polar Pca2₁ phase of Hf0.5Zr0.5O2 with 3.12 cat.% Ga and 3.12 cat.% P, σ = 0, Hf15Zr15GaPO64 SQS (one configuration), homogeneous P reversal through P4_2/nmc
functional: r2SCAN+rVV10
remark: the tetragonal structure is distorted
volume per cation site (at the transition state): 33.45 Å³
calculated band gap (at the transition state): 4.52 eV

reaction Ru(chd)(CO)* → Ru(CO)* + chd* on Al/Ru-terminated RuAl(110), chd: 1,3-cyclohexadiene
functional: RPBE//rev-vdW-DF2
remark: this method puts whole depositions too far uphill
reaction energy (each species adsorbed separately): 0.82 eV

In-Zn-O in the amorphous phase (In:Zn at. ratio 1:2), O atom (bonded to 2 In and 1 Zn; 1.52 Å from the defect) at interstitial H (charge -1; as a hydroxyl; nearest metals Zn at 2.3 Å, Zn at 2.5 Å, In at 2.6 Å, In at 2.6 Å and In at 2.8 Å)
functional: HSE06 on r2SCAN geometries
remark: such values missed their lab check; a learned potential made the glass; it may ionize in a larger cell; metals trap two of the electrons, and in HSE06 such forms are almost never as stable as charge +1; includes a lasting rearrangement of the glass
quadrupole coupling C_Q of ¹⁷O: 3.30 MHz

a-In–Ga–Zn–O with cation ratio In:Ga:Zn = 1:3:6, Zn atom (with a share of the trapped electrons; neighbours O at 1.94, 1.95 and 2.01 Å; nearest metal In at 2.56 Å; 3.58 Å from the defect) at interstitial H (charge -1; as a hydroxyl; nearest metals Zn at 2.3 Å, Zn at 2.4 Å, Ga at 2.6 Å, Zn at 2.6 Å and In at 3.0 Å)
functional: r2SCAN ΔSCF
remark: not checked against measurements; a learned potential made the glass; metals trap two of the electrons, and in HSE06 such forms are almost never as stable as charge +1; includes a lasting rearrangement of the glass; without the cell's charged background, about 0.2 eV higher per unit of positive charge
core-level Zn 2p binding-energy shift (relative to its element's mean in the defect-free film): -0.30 eV

pre-reaction adduct of MoO2Cl2 and CH3C(O)OH on the gas-phase protolysis path yielding MoO2(CH3C(O)O)Cl + HCl, singlet state
functional: ωB97M-V//ωB97X-D3(BJ)
remark: not checked against measurements
enthalpy at 298 K relative to the separated reactants: -43.7 kJ/mol

orthorhombic TiSi (space group Pnma), O atoms dispersed at random in the lattice interstices, defect-to-lattice-site ratio 12.0:100, frozen ions, orientationally averaged
functional: r2SCAN + Kubo-Greenwood on PBEsol geometries
remark: not checked against measurements; may be somewhat high, as the method gives the perfect crystal a resistivity too; the host has few or slow carriers, so it may be off severalfold; a cell changed shape, which a film might not allow
residual resistivity: 209 μΩ cm
residual resistivity per defect concentration: 17 μΩ cm per % of sites

antimony in place of an tantalum atom in amorphous Ni50Ta50, average over sites
functional: RPBE on r2SCAN geometries
remark: not checked against measurements; a learned potential made the glass; only 2 sites gave a value
substitution energy (against bulk Sb and bulk Ta): 0.24 eV

OsAl (space group Pm-3m), free-standing 0.85 nm thick (110) film, 4 atomic layers
functional: PBEsol on rescaled r2SCAN geometries
density of states at the Fermi level: 0.823 states/(eV atom)